{"formula": "ZrHfSi₂O₈", "sg": "Pm, #6", "xc": "HSE06", "calculated smallest direct gap [eV]": 6.066}